## Mg3Fe20B6 [Fm-3m], (110) surface
DFT (r2SCAN) results
surface energy γ: 2.36 J m-2

## Os2CeB2 [Fddd, #70]
DFT (r2SCAN) results
mass density: 12.07 g/cm3
energy relative to competing phases: -59 meV atom⁻¹
cohesive energy Ec: 7.05 eV/atom
N(EF): 0.89 per eV per atom

## In2BiAs [I-42d]
DFT (r2SCAN) results
cell volume per atom: 33.1 Å³/atom

## calcium silicon nitride (CaSiN2) [Cmce, #64], (010) face
DFT (r2SCAN) results
ionization potential: 2.23 eV

## AlSb2S4Br [C2/m, #12]
hybrid DFT (HSE06) results
calculated band-gap energy: 1.95 eV

## MnNiRhSn [F-43m]
DFT (r2SCAN) results
cell volume per atom: 14.7 Å³/atom

## AlRh4Fe3 [P4/mmm, #123]
DFT (r2SCAN) results
magnetization M: 1.64 μB per atom

## T2-Al2MgC2
the Wannier-Mott model (on r2SCAN's masses and permittivity) results
remark: by the Wannier-Mott model
calculated exciton binding energy Eb accounted for in the optical band gap: 0.07 eV

## BaSCl [Immm]
r2SCAN+rVV10 results
magnetization M: 0.00 μB per atom

## CoSc5 [C2/m, #12]
DFT (r2SCAN) results
magnetization M: 0.15 μB per atom

## Sn3ZnRb [Cmcm, #63]
DFT (r2SCAN) results
ΔEf: -0.15 eV/atom

## SrS2 [I4/mcm]
AFQMC on cohesion (against r2SCAN+rVV10) results
ΔE_coh (AFQMC − DFT): -0.11 eV/atom

## tribarium silicate (Ba3SiO5) [I4/mcm, #140]
the RPA on formation and cohesion (on r2SCAN's orbitals) results
cohesive energy in the random-phase approximation: 5.65 eV/atom
RPA energy of formation ΔEf: -3.19 eV/atom

## IrFeMg [P4mm, #99]
DFT (r2SCAN) results
cell volume per atom: 14.3 Å³/atom

## CrAlCa2O5(211) surface [Ima2, #46]
DFT (r2SCAN) results
surface energy γ: 1.65 J m-2

## Ni3N [P6322]
DFT (r2SCAN) results
bulk elastic modulus: 222 GPa

## Ga2Ir [Cmcm, #63]
DFT (r2SCAN) results
ΔEf: -0.50 eV/atom

## Ta4Fe3 [P6/mmm]
DFT (r2SCAN) results
magnetization M: 0.69 μB per atom

## V8Ni2O15 [C2/c, #15], transition: Curie
r2SCAN disordered spins results
mean-field Curie temperature from disordered local moments: 542 K

## InPdTi6(210) surface [Pm-3, #200]
DFT (r2SCAN) results
surface energy γ: 1.81 J m-2

## HgAs2O6 [P-31m, #162]
GW (G0W0 from r2SCAN) results
calculated band-gap energy: 3.06 eV

## Ca2SeBr2(0001) surface [P-3m1, #164]
DFT (r2SCAN) results
surface energy γ: 0.02 J m-2

## NaK2Cl3 [P-3m1, #164]
DFT (r2SCAN) results
cell volume per atom: 27.9 Å³/atom

## InNi2SbO6 [R3, #146]
PBEsol+DMFT at 600 K results
relative DMFT spectral weight of the magnetic ions at the poorer gap edge (taken as 0 for no gap or a gap set by a wide band): 0.00 %